First-principles data

HSE06-D3(BJ)//r2SCAN+rVV10 gives the reaction Ge-H* + SiH4 → Ge-SiH3* + H2 on (2×1)-reconstructed Si0.5Ge0.5(100) with each dimer atom capped by one H (surface cell area 1.22 nm²) (remark: not checked against measurements; one random arrangement of the alloy) a reaction energy from the separated reactants to the adsorbed products of -0.43 eV, a reaction energy from the separated reactants to the separated products of -0.39 eV and a by-product desorption energy of 0.05 eV. PBE0-D3(BJ)//ωB97X-D3(BJ) predicts that the ionizing collision of an electron with a free MoHF molecule producing MoH + F⁺ + 2e (remark: not checked against measurements) has a thermochemical threshold at 0 K of 22.32 eV. transition-state theory on rev-vdW-DF2//r2SCAN+rVV10 predicts that MoCl5 adsorbed on a full inhibitor layer of butyl(dimethylamino)dimethylsilane (bound by SiMe2(nBu)(NMe2) → SiC8H20N* + ½ H2; 2.0 per nm²) on pristine W(110) (lateral cell area 1.48 nm², under 10 Pa of gas) (remark: not checked against measurements; its electronic state is in doubt; the inhibitors move aside, over an unknown barrier; with estimated vibrations) has a log₁₀ of the equilibrium fractional surface coverage of the undissociated molecule at 400 °C, reactions excluded of 0.0. r2SCAN gives vacancy-mediated migration of magnesium in WSi2 (space group I4/mmm) (occupying the Si lattice site, associated with a missing Si atom) a Bader atomic charge of magnesium in the transition-state configuration of 1.58 e, a transition-state magnesium magnetic moment of 0.0 μ_B, a transition-state relaxation volume of 4.5 Å^3, a shortest Mg-Si interatomic distance at the saddle point of 2.57 Å and a shortest Mg-W interatomic distance at the saddle point of 2.68 Å.